mTASK predicts that beta-KrF2 [P42/mnm] (remark: doubtful) has a mean electron effective mass of 2.21 m_e. MS2 gives IrNb5 [No. 65] a density of states within about 0.2 eV of the Fermi level of 0.583 states/eV per atom. r²SCAN gives MgCdGe2As4 [P1] a volume of 24.9 Å³/atom. SevenNet-0+D3(BJ) (machine-learned potential) gives Zn4S2SeTe [P3m1] (-1% uniaxial strain along [0001]) an energy relative to the unstrained cell of 0.555 meV/atom and a uniaxial stress, positive in tension of -0.794 GPa. PET-OMat-S (machine-learned potential) gives K4BeAsP [R3m] a lowest optical phonon at the zone centre (negative if imaginary) of 47.74 cm⁻¹. AM05 predicts that ullmannite-type BiIrS (-2.4% uniaxial strain along [001]) has a theoretical band gap of 0.77 eV. HSE gives CN2O3Ti12 [No. 35] (at 10 GPa) a density of states within about 0.4 eV of the Fermi level of 0.352 states/eV per atom. rev-vdW-DF2 gives MoSn4S8Se2 [P3m1] a formation energy of -0.46 eV/atom. rev-vdW-DF2 predicts that Al6SSe5 [No. 156] has a mean electron effective mass of 0.45 m_e. PBEsol+U predicts that ordered Sr0.75Ca0.25O [No. 221] has a volume of 16.1 Å³/atom. HSE12s predicts that Mg2O4Si [No. 164] has a theoretical smallest direct gap of 7.070 eV and a median energy of the optical transitions of 14.83 eV. Measurements on Mg2O4Si (forsterite, Pnma) find a band gap of 8.8 eV (298 K, approximate value). GGA-PBEsol predicts that Fe7Ni [No. 65] has a lattice constant a of 2.806 Å, a lattice constant b of 3.929 Å, a lattice constant c of 15.73 Å, a density of 8.612 g/cm³ and a mean distance to the nearest neighbour of 2.411 Å.